Simulation summary

| compound | space group | functional | mean distance from the Rb site to its first shell of neighbours [Å] |
|---|---|---|---|
| Rb4IrO4 | C2/m | r²SCAN | 2.883 |
| ordered RbHgTe0.5Se0.5 | C2/m, No. 12 | r²SCAN | 3.673 |